- solid Sn(C14H22N2), molecular crystal, space group Cmcm, 2 formula units per primitive cell: r2SCAN-D4//rev-vdW-DF2 (remark: the same calculation in rev-vdW-DF2 missed its lab check on differences between like compounds) sublimation energy excluding zero-point and thermal contributions 107.2 kJ mol⁻¹, ΔH_sub(298 K) 104.2 kJ mol⁻¹, static sublimation energy (D4 dispersion term only) 71.7 kJ mol⁻¹
- IrAl (Pm-3m), O atoms randomly occupying interstitial sites, N_defects/N_sites = 11.8/100: DFT-PBEsol (remark: a cell changed shape, which a film might not allow; not fully relaxed) root-mean-square displacement of atoms from their ideal lattice positions 0.27 Å, largest principal strain against the perfect crystal at equal volume (in any cell, uncertain by up to 2 points) 3.7 %, average number of aluminum atoms coordinating an interstitial 2, average number of iridium atoms coordinating an interstitial 2
- a-Al2O3/a-InGaZn4O7 stack, Zn atom (bonded to 4 O at 1.93 to 2.05 Å; 5.3 Å into the amorphous InGaZn4O7 from the interface) in a stack: r2SCAN ΔSCF on HSE06 geometries (remark: atoms' shifts narrowly missed their lab check; one small model of the interface) Zn 2p binding energy shift relative to the average inside the amorphous InGaZn4O7 0.15 eV
- W(110) (clean surface), reaction Hf(NMe2)4 → Hf(NMe2)3* + NMe2* (Hf(NMe2)4 = tetrakis(dimethylamido)hafnium) at a full inhibitor layer of thiophene (bound by thiophene → C4H4S*; 2.7 per nm²), cell footprint 1.48 nm²: optB88-vdW//r2SCAN+rVV10 (remark: not checked against measurements; other bonds change too) adsorbed-product state energy with respect to the isolated reactants -0.96 eV
- process CF3CHO(g) + e⁻ → CF2CHO(g) + F⁺(g) + 2e⁻, parent molecule: trifluoroacetaldehyde: CCSD(T)//ωB97X-D3(BJ) 0 K thermochemical threshold energy 22.25 eV
- c-In2O3, Co_In defect, charge 0, spin 2, on the In site with 6 O at a mean 2.18 Å, about S6 symmetry, nucleus: In with 6 O at 2.17 to 2.19 Å, 5.07 Å from the atom with the most spin, mean of 6 alike: DD-PBE0 on HSE06 geometries (remark: the isotropic part lacks core polarization) isotropic part of the ¹¹⁵In hyperfine interaction -0.91 MHz, anisotropic ¹¹⁵In hyperfine interaction constant b (A∥ = a + 2b) 0.11 MHz
- amorphous In-Ga-Zn oxide (In:Ga:Zn = 1:4:1), O atom (bonded to 1 In, 1 Ga and 1 Zn; 3.44 Å from the defect) at an O vacancy holding one H (charge -1; as H on metal; the missing O was bonded to 1 In and 2 Ga; nearest metals Ga at 1.5 Å, In at 1.6 Å, Ga at 2.3 Å, Ga at 3.3 Å and Zn at 3.6 Å): DFT-r2SCAN (remark: such values missed their lab check; a learned potential made the glass; metals trap two of the electrons, and in HSE06 such forms are almost never as stable as charge +1) nuclear quadrupole coupling constant C_Q of ¹⁷O 3.96 MHz, asymmetry parameter η of the electric field gradient tensor 0.53
- reaction of the F⁻ anion with the silicon nitride model compound Si(NHSiH3)F2-NHSiH3 to break the Si–N bond under aqueous conditions, microsolvated by 3 extra waters, 1 mol/L etchant, associative route: ωB97M-V/SMD//B3LYP-D4 (remark: this method missed its lab check; ωB97M-V's Si-N barriers are far below those from measured etch rates) Gibbs free energy barrier at 25 °C (largest rise from the reactants or any preceding minimum, including off-path minima) 63.3 kJ mol⁻¹, log10 of the per-bond transition state theory rate in s⁻¹ at 25 °C in 1 M etchant 1.7, log10 of the dilute-limit bimolecular TST rate constant per bond in M⁻¹ s⁻¹ at 25 °C 3.9